Within HSE06 ΔSCF, an O atom (bonded to 2 Si at 1.61 to 1.62 Å with an angle of 152°; 3.0 Å from the defect's centre; 2.4 Å into the amorphous SiO2 from the Si0.75Ge0.25/SiO2 interface at the channel's upper face) at a Si dangling bond (backed by one Ge, one O and one Si) with added S (charge -1; 0.2 Å into the Si0.75Ge0.25 from the Si0.75Ge0.25/SiO2 interface at the channel's upper face) in a stack of Si0.75Ge0.25(001) channel strained to Si with HfO2/SiO2 as gate dielectric (remark: atoms' shifts narrowly missed their lab check; one small model of the interface; the alloy is an ordered stand-in) is found to have a core-level O 1s binding-energy shift (relative to the same atom without the defect) of -0.48 eV.
Within CCSD(T)//ωB97X-D3(BJ), the gas-phase addition MoOCl3 + SiH2Cl2 → Mo(SiH2ClO)Cl4 (remark: not checked against measurements; its basis overbinds saddles with such heavy atoms, so the barrier is probably too low) is found to have an activation enthalpy at 298 K (from separated reactants, doublet path) of 63.8 kJ/mol.
Within ωB97X-V, the TS of the ligand exchange MoO(CH3)2Cl2(g) + Al(CH3)3(g) → MoO(CH3)3Cl(g) + Al(CH3)2Cl(g) (singlet path) is found to have a Mo-Cl distance (breaking bond) of 2.39 Å, a Mo-Cl Mayer bond order (breaking bond) of 0.80, a Al-C distance (breaking bond) of 2.02 Å, a Al-C Mayer bond order (breaking bond) of 0.83, a Mo-C distance (forming bond) of 2.87 Å and a Mo-C Mayer bond order (forming bond) of 0.28.
Within r2SCAN+rVV10, a coherent, periodic multilayer of rock-salt-type MgO and ZnO with layers parallel to (001) (2 and 2 cation planes in turn, stress-free, space group P4/nmm) (remark: not checked against measurements) is found to have a mean bond length of Mg of 2.105 Å, a shortest bond of Mg of 2.089 Å, an effective coordination number of Mg of 6, a largest displacement of Mg from its ideal site of 0.00 Å, a mean bond length of Zn of 2.120 Å and a shortest bond of Zn of 2.113 Å.
Within PBEsol on r2SCAN geometries, vacancy-mediated tin diffusion in NiAl (nickel monoaluminide) [No. 221] (starting from Sn on Ni's site and a vacancy of Ni, whose lowest pair has Sn moved to Al's site, rich limits set by the pure elements or spontaneous vacancies, ignoring other compounds) (remark: the same calculation in r2SCAN missed its lab check; an upper bound; diffusion in real samples may be far faster) is found to have an activation energy of diffusion with equilibrium vacancies (Ni-rich) of 3.04 eV and an activation energy of diffusion with equilibrium vacancies (Al-rich) of 1.92 eV.
The band of the bend of OH bonded to Si (the higher in wavenumber of 2 such; one mode per cell) at the reacting site after the step O-H* + O-Hf(OH)3* → (O)2Hf(OH)2* + H2O (earlier: HfCl4 binds at O-H and loses Cl as HCl, then H2O replaces the grafted group's Cl with OH, releasing HCl (three times)) on amorphous SiO2 with 4.1 OH per nm² (1.5 nm² cell) was studied in r2SCAN+rVV10 (remark: not checked against measurements; one small patch, and a learned potential made the glass; the product may have lower forms), where its infrared intensity (per cell, field normal to the surface) equals 6.1 km/mol.
Within RPBE + harmonic transition-state theory on rescaled rev-vdW-DF2 geometries and vibrations, N out-diffusion at the Ti(0001) surface (1.9 N atoms/nm², from its most stable site 2.15 to 4.3 Å deep to that up to 2.15 Å deep) (remark: the same calculation in rev-vdW-DF2 missed its lab check; magnetic, but relaxed without spin) is found to have a log10 of the rate constant in s⁻¹ (200 °C) of -10.7, a log10 of the rate constant in s⁻¹ (300 °C) of -6.5 and a log10 of the rate constant in s⁻¹ (400 °C) of -3.6.
An aluminum–aluminum defect pair (Al_Zr–Al_Hf) in HfZrO4 (hafnium zirconate) [No. 7] (polar orthorhombic phase, Hf and Zr in alternate (001) planes, charge -1, spin 1/2, about C1 symmetry, nucleus: Hf with 7 O at 2.00 to 2.42 Å, 2.42 Å from the atom with the most spin) was studied in HSE06 (remark: this charge is never the stable one; the isotropic part lacks core polarization), where its isotropic ¹⁷⁷Hf hyperfine coupling a equals -10.9 MHz and its axial ¹⁷⁷Hf hyperfine coupling b (A∥ = a + 2b) equals -0.39 MHz.
A vacancy–scandium defect pair (V_Ga–Sc_Ga) in alpha-gallium(III) nitride (charge -2, spin 1/2, about C1 symmetry, nucleus: N with 4 Ga at 1.95 to 1.96 Å, 2.97 Å from the atom with the most spin, the lower in isotropic coupling's size of 2 such) was studied in PBEsol on HSE06 geometries, where its isotropic ¹⁴N hyperfine coupling a equals 3.62 MHz, its axial ¹⁴N hyperfine coupling b (A∥ = a + 2b) equals 2.29 MHz, its quadrupole coupling eQVzz/h of ¹⁴N equals 0.05 MHz and its net spin on the atom (in its Voronoi cell) equals 0.043 electrons.
Within HSE06 (partly with r2SCAN force constants) + T-matrix and Boltzmann transport, rhodium on the zinc site (Rh_Zn) in wurtzite zinc(II) oxide (neutral, 3 unpaired electrons, 1e20 defects/cm³) (remark: the same calculation in r2SCAN missed its lab check; leaves out scattering by the defect's spin or reorientation; the longest shear waves are probably too slow) is found to have a mean phonon-defect scattering rate (0.5 THz) of 0.033 ns⁻¹ and a mean phonon-defect scattering rate (1 THz) of 0.55 ns⁻¹.
Within TASK, a P-site vacancy close to the HfO2/InP(001) interface (In-terminated substrate) (4.9 Å into the InP from interface 2, the lower cation-terminated (001) face of InP against HfO2, at a site bonded to 4 In) (remark: one site in one model; shallow levels aren't counted) is found to have a stable charge with the Fermi level at the VBM of InP of 1 e and a stable charge with the Fermi level at the CBM of InP of -2 e.
Within r2SCAN, an O atom (bonded to 3 In and 1 Zn; 2.63 Å from the defect) at an O vacancy holding two H (charge +2; as one H on metal and a hydroxyl; the missing O was bonded to 4 Zn; nearest metals Zn at 1.9 Å, Zn at 1.9 Å, Zn at 2.0 Å, Zn at 2.0 Å and Ga at 3.6 Å) in amorphous In-Ga-Zn-O (In:Ga:Zn = 5:1:6) (remark: not checked against measurements; a learned potential made the glass; without the cell's charged background, about 0.2 eV higher per unit of positive charge; with the core hole its sign may differ) is found to have an initial-state O 1s binding-energy shift (relative to its element's mean in the defect-free film) of 0.23 eV and an initial-state O 1s binding-energy shift (relative to the same atom without the defect) of 0.07 eV.
Within r2SCAN+rVV10//rev-vdW-DF2, SiH2Cl2 adsorbed on Ru/Si-terminated CsCl-type RuSi(110) precovered with 7.2 Cl per nm² (0.97 nm² cell) (remark: a rough estimate, and no saddle) is found to have an energy to press the molecule through the layer, relative to the gas of 0.12 eV.
MgZnO2 (Pmc21) with In on 3.12% of the Mg sites (6.6×10²⁰ cm⁻³) (ordered alloy, periodic array of neutral dopants, at the undoped r2SCAN lattice, no spin-orbit coupling) was studied in LAK on r2SCAN geometries (remark: the same calculation in HSE06 missed its lab check), where its rise of the absorption edge (undoped host with as many electrons in rigid bands) equals 0.746 eV, its optical effective mass (undoped host with as many electrons in rigid bands) equals 0.441 m_e and its unscreened plasma energy (undoped host with as many electrons in rigid bands) equals 1.44 eV.
Within r2SCAN, rutile GeO2 (P42/mnm) containing 7.5×10²⁰ cm⁻³ substitutional Cl on O sites (1.04% site fraction) (periodic array of neutral dopants, at the undoped r2SCAN lattice, no spin-orbit coupling) (remark: the same calculation in HSE06 missed its lab check) is found to have an optical effective mass along c (undoped host with as many electrons in rigid bands) of 0.357 m_e and an optical effective mass perpendicular to c (undoped host with as many electrons in rigid bands) of 0.447 m_e.
the gas-phase dissociation La(NHMe)3⁻ → La(NHMe)2 + NHMe⁻ was studied in ωB97M-V//ωB97X-D3(BJ) (remark: not checked against measurements), where its dissociation energy at 0 K equals 3.43 eV.
Within HSE06, polar orthorhombic ZrO2 (Pca2₁) with C on 1.56% of anion sites, charge-compensated by vacancies on 1.56% of O sites (stress-free, Zr32CO62 cell) (remark: not checked against measurements) is found to have a calculated band gap (counting any defect levels) of 3.7 eV.
Within harmonic transition-state theory on RPBE//rev-vdW-DF2, the dissociation of adsorbed Al(CH3)2Cl into adsorbed Al(CH3)2 and Cl on Co(0001) (remark: it probably has a faster way to split; only an estimate, as no saddle converged; a reactant or product has no intact minimum; further bonds break past the saddle) is found to have a log10 of the backward rate constant in s⁻¹ (300 °C, per site at unit coverages) of 2.7.
the reaction Ni(CO)* → Ni* + CO* on Ni/Si-terminated NiSi(010) (axes b < a < c) was studied in harmonic transition-state theory on optB88-vdW//rev-vdW-DF2 (remark: the same calculation in rev-vdW-DF2 missed its lab check on barriers; the surface itself rearranges; no saddle was found on the path), where its log10 of the forward rate constant in s⁻¹ (200 °C) equals 7.9, its log10 of the forward rate constant in s⁻¹ (300 °C) equals 8.9, its log10 of the forward rate constant in s⁻¹ (400 °C) equals 9.6 and its log10 of the backward rate constant in s⁻¹ (300 °C, per site at unit coverages) equals 12.9.
the aqueous cleavage of the Si-Si bond of SiH(NH2)2-SiH3 (a cluster model of silicon-rich nitride) by water (3 further explicit waters, in pure water, associative path) was studied in ωB97M-V/SMD//B3LYP-D4 (remark: this method missed its lab check), where its gas-phase electronic part of the Gibbs energy barrier at 25 °C equals 45.0 kJ/mol, its continuum solvation part of the Gibbs energy barrier at 25 °C equals -11.4 kJ/mol, its zero-point part of the Gibbs energy barrier at 25 °C equals -3.2 kJ/mol, its thermal enthalpy part of the Gibbs energy barrier at 25 °C equals -1.7 kJ/mol and its entropic (-TΔS) part of the Gibbs energy barrier at 25 °C equals 45.9 kJ/mol.
Within rev-vdW-DF2, an ordered monolayer of the sulfonic acid C8H18O3S (R-SO3H → RSO3* + H*, R = octyl, H* on a surface anion) on uncoated rutile-phase GeO2(110) (remark: this kind of calculation missed its lab check; sensitive to the slab's thickness; at one density or more, not every molecule is bonded to the surface) is found to have a packing density with the lowest energy per molecule (out of 2.8, 3.74 and 4.2) of 2.80 molecules/nm².
Within ωB97M-V//r2SCAN+rVV10, the ligand transfer F* + Sn(acac)2 → acac* + SnF(acac), which hands acac to the added Zr atom (originally bonded to 6 F) on β-ZrF4(100) with one added ZrF4 unit (1.54 nm² cell) (remark: not checked against measurements) is found to have a reaction energy (from the separated reactants to the separated products, in the surface's lowest form found) of -1.08 eV.
Within PBEsol on rescaled r2SCAN geometries, an unsupported nanowire of diameter 1.36 nm with its axis along [100], made of TiSi2 (titanium disilicide) [No. 63] (36 atoms per repeat, as Ti12Si24) (remark: not checked against measurements) is found to have an excess energy over the bulk crystal (0 K) of 0.531 eV/atom and an excess energy per nominal surface area (0 K) of 2.06 J/m².
Within CCSD(T)//ωB97X-D3(BJ), the gas-phase dissociation MoOCl(OiPr) → MoO(OiPr) + Cl (remark: not checked against measurements; some of this molecule's thresholds have a large triples correction) is found to have a bond dissociation energy at 0 K of 4.31 eV.